Compound; Space group; Method; Surface energy [J/m2]
(0001)-oriented ordered W0.5Mo0.5Se2 surface; P-6m2; r2SCAN+rVV10; 0.18
(102)-oriented Cu2NaAsSe4 surface; I-42m; DFT (r2SCAN); 0.29